First-principles data

HfZr2Al (space group P4/mmm, no. 123) was studied in DFT-LDA, where its calculated band gap equals 0.00 eV. Within PET-MAD-S 1.6 (machine-learned potential), InGa3N3Sb (space group P3m1, no. 156) (remark: without LO-TO splitting) is found to have a top optical phonon of 676 cm-1. TiW2C2 (space group Immm, no. 71) was studied in GGA-PBEsol, where its bulk modulus equals 270 GPa. CoAuP (space group P4/nmm) was studied in SevenNet-0 (machine-learned potential), where its lowest optical phonon at the zone centre (negative if imaginary) equals -58.47 cm⁻¹. Ge3Se4O2 (space group P1, no. 1) (-1.2% biaxial strain in the (010) plane) was studied in evGW0@PBEsol, where its calculated band gap equals 2.54 eV. YSc2AlN4 (space group Cmmm, no. 65) (+2.4% biaxial strain in the (010) plane) was studied in r²SCAN, where its lattice constant a equals 6.495 Å, its lattice constant b equals 8.887 Å, its lattice constant c equals 3.260 Å, its density equals 4.622 g/cm³, its mean distance to the nearest neighbour equals 2.192 Å and its shortest distance from Sc to its first shell of neighbours equals 2.225 Å. Within GGA-PBEsol, BaLaN (space group P4/nmm, no. 129) is found to have a lattice constant a of 4.550 Å, a lattice constant c of 8.753 Å, a density of 5.319 g/cm³, a mean distance to the nearest neighbour of 2.855 Å and a mean distance from La to its 4 nearest neighbours of 2.430 Å. Sr3Ti2SnO9 (space group P-3m1, no. 164) was studied in HSE06+BSE, where its binding energy of the lowest direct exciton equals 0.762 eV, its energy of the lowest bright exciton equals 3.697 eV and its refractive index at 589 nm with excitons equals 2.232.